DFT results

Al_Ga near the a-Al$_2$O$_3$/a-InGaZnO$_4$ interface (at a depth of 2.2 Å in amorphous InGaZnO$_4$ from interface 1, 5-fold coordinated by O) was studied in TASK (remark: one site in one model; shallow levels aren't counted; includes a wider rearrangement of the stack), where its energetically favored charge state with the Fermi level at the top of the valence band of amorphous InGaZnO$_4$ equals 2 e and its q at E$_F$ = E$_{CBM}$ of amorphous InGaZnO$_4$ equals 0.00 e.